DFT results

With PET-OMat-S (machine-learned potential), we obtain for ZrTiFe2 (P4/mmm, No. 123) a bulk modulus of 161 GPa.
With MACE-MPA-0 (machine-learned potential), we obtain for Nb3AsP2 (Fdd2, No. 43) a bulk modulus of 203 GPa.
Calculations on Sc4Pb5Ge3 (Cm, No. 8) with DFT-PBEsol yield a bulk modulus of 68 GPa.
With PET-OMAD-S (machine-learned potential), we obtain for AlIn4NAs3Sb (Cm, No. 8) a bulk modulus of 60 GPa.
Calculations on BaSrZr2As4O16 (C2/m, No. 12) with MACE-MPA-0 (machine-learned potential) yield a bulk modulus of 49 GPa.
Calculations on V5Cr4 (I4/mmm) with MACE-MPA-0 (machine-learned potential) yield a bulk modulus of 245 GPa.
With EAM (force field), we obtain for Co4NiCu (P3m1, No. 156) a bulk modulus of 167 GPa.
Calculations on V3MnRe2Co3Pt3 (P-1, No. 2) with MACE-MPA-0 (machine-learned potential) yield a bulk modulus of 226 GPa.
Calculations on CaMgS2 (Cmcm) with PET-OMat-S (machine-learned potential) (remark: doubtful: the cell is unstable against strain in DFT) yield a bulk modulus of 53 GPa.
With SevenNet-l3i5 (machine-learned potential), we obtain for Ti7Ni6 (R-3m) a bulk modulus of 161 GPa.
With MACE-MPA-0 (machine-learned potential), we obtain for Nb5In2 (C2/m, No. 12) a bulk modulus of 141 GPa.
Calculations on Zr2In (C2/m, No. 12) with DFT-PBEsol yield a bulk modulus of 99 GPa.
With PET-OMat-S (machine-learned potential), we obtain for Fe4Pd4Ni (I4/mmm) a bulk modulus of 157 GPa.
With DFT-r2SCAN, we obtain for TaAu4 (I4/mmm) a bulk modulus of 168 GPa.
With DFT-PBEsol, we obtain for Mg3Au4Zn (P4/mmm, No. 123) a bulk modulus of 102 GPa.
Calculations on Zr2Pt2SnSi (R3m) with DFT-r2SCAN yield a bulk modulus of 154 GPa.
Calculations on Cd3Zn2TeSe4 (Cm, No. 8) with PET-MAD-S 1.6 (machine-learned potential) yield a bulk modulus of 49 GPa.
With MACE-MPA-0 (machine-learned potential), we obtain for W2Cu3Pt9Ni2 (Fmm2, No. 42) a bulk modulus of 239 GPa.
With MACE-MPA-0 (machine-learned potential), we obtain for PtCoNiCu3 (Cm, No. 8) a bulk modulus of 169 GPa.
Calculations on Hf2FeNi6 (C2/m, No. 12) with MACE-MPA-0 (machine-learned potential) yield a bulk modulus of 176 GPa.
With SevenNet-l3i5 (machine-learned potential), we obtain for TiAu4 (I4/m, No. 87) a bulk modulus of 139 GPa.
With SevenNet-l3i5 (machine-learned potential), we obtain for SrSnF6 (Fm-3m, No. 225) a bulk modulus of 46 GPa.
With SevenNet-0 (machine-learned potential), we obtain for AlGa3S6 (Cm, No. 8) a bulk modulus of 27 GPa.
Calculations on RbPtO6I (P312, No. 149) with DFT-PBEsol yield a bulk modulus of 56 GPa.